Computed values

- oxygen vacancy with incorporated fluorine near the interface of amorphous SiO2 on amorphous InGaZnO4, model 2, 6.6 Å into the a-InGaZnO4 from interface 1: HSE (remark: one site in one model; a nearby site is lower; a lower state of another sort isn't counted; a lower structure may be missing; not checked against measurements) energy of reaction for passivation, atoms referenced to F2 molecules, Fermi energy at midgap of a-InGaZnO4 (negative = exothermic) -4.15 eV, passivation reaction energy at the midgap Fermi level of amorphous InGaZnO4, HF consumed and 1/2 H2 formed (negative if exothermic) -1.25 eV